{"compound": "B1 N1 Zr4", "space_group": "C2/m", "system": "(201)-oriented surface", "method": "DFT (r2SCAN)", "vacuum work function [eV]": 3.79}
{"compound": "HgCd3Zn2Te2Se4", "space_group": "P-4m2", "method": "r²SCAN+rVV10", "elastic shear modulus [GPa]": 17, "E-modulus [GPa]": 47}
{"compound": "Th13O14Te12", "space_group": "I4/mmm", "method": "r²SCAN+rVV10", "average volume per atom [Å³/atom]": 21.2}
{"compound": "LaVO4 (lanthanum vanadate)", "space_group": "P2_1/c", "system": "(100)-oriented surface", "method": "DFT (r2SCAN)", "surface energy [J m-2]": 0.57}